First-principles data

Within HSE06 on r2SCAN+rVV10 geometries, vacancy-compensated Ba-doped Pca2₁ Hf0.5Zr0.5O2, Ba on 3.12% of cation sites and vacancies on 1.56% of O sites (epitaxially strained to the (001) plane of the polar phase at -2% biaxial strain, in its own lowest-energy orientation, single Zr16Hf15BaO63 SQS) (remark: not checked against measurements) is found to have a calculated band gap (counting any defect levels) of 5.5 eV.

non-polar orthorhombic Hf0.5Zr0.5O2 (space group Pbcn) co-doped with 6.25 cat.% Sc and 3.12 cat.% W (cell and ions relaxed to zero stress, single Zr15Hf14Sc2WO64 SQS cell) was studied in r2SCAN+rVV10 (remark: not checked against measurements), where its calculated band gap (counting any defect levels) equals 3.5 eV.

rock salt AlN with Li on 12.5% of the cation sites and Ta on 12.5% of the cation sites (stress-free, one quasi-random Al36Li6Ta6N48 cell) was studied in HSE06 on r2SCAN+rVV10 geometries (remark: this method missed its lab check), where its calculated band gap (counting any defect levels) equals 2.0 eV.

Within GGA-PBEsol, barium and tantalum co-doped ZrO2, antipolar orthorhombic phase (Pbca), at 6.25% and 12.5% of cation sites, respectively (cell and ions relaxed to zero stress, single Zr26Ta4Ba2O64 SQS cell) (remark: not checked against measurements) is found to have a calculated band gap (counting any defect levels) of 2.9 eV.